Calculations on LaPdAlN (P4/nmm, no. 129) with DFT-r2SCAN yield an interband ε2 (0.5 eV) of 16, an interband ε2 (0.75 eV) of 7.8, an interband ε2 (1 eV) of 8.7, an interband ε2 (1.25 eV) of 7.2, an interband ε2 (1.5 eV) of 7.6 and an interband ε2 (2 eV) of 5.5.

Calculations on C₉H₈N₂O₆ (P-1, no. 2) with r²SCAN+rVV10 shifted to the HSE06 gap yield an onset of direct absorption at 1 per μm of 3.08 eV, a theoretical onset above band gap of 0.08 eV, an onset of direct absorption at 10 per μm of 3.16 eV, a direct absorption at 589 nm of 0.00 per μm and an efficiency of an ideal solar cell 0.5 μm thick by direct absorption of 3.3 %.

Calculations on RhIr (I41/amd) with DFT-r2SCAN yield a reflectance (450 nm) of 77 %, a reflectance (550 nm) of 79 %, a reflectance (633 nm) of 78 % and a reflectance (650 nm) of 78 %.

Calculations on YNiIO₆ (P312, no. 149) with DFT-r2SCAN yield a theoretical least direct gap of 2.36 eV and a theoretical band gap with spin-orbit coupling of 2.31 eV.

Calculations on Cs₂GeCl₆ (cesium hexachlorogermanate) (Fm-3m, no. 225) with r²SCAN+rVV10 yield an energy of formation of -1.74 eV per atom. When Cs2GeCl6 (Fm-3m) is measured, the formation enthalpy is -1451 kJ/mol (single crystal, 298 K).

Calculations on HfCoRh₂ (P4/mmm, no. 123) with DFT-r2SCAN yield a states at the Fermi level per eV per atom of its element (Hf 5d) of 0.25, a states at the Fermi level per eV per atom of its element (Co 3d) of 0.58 and a states at the Fermi level per eV per atom of its element (Rh 4d) of 0.39.

With DFT-r2SCAN, we obtain for Ni₅P (C2/m, no. 12) a states at the Fermi level of 0.91 per eV per atom.

Calculations on Zr₅AgIn₄ (P4/mmm, no. 123) with DFT-r2SCAN yield a mean Bader charge (Zr) of 0.93 e, a mean Bader charge (Ag) of -1.14 e and a mean Bader charge (In) of -0.87 e.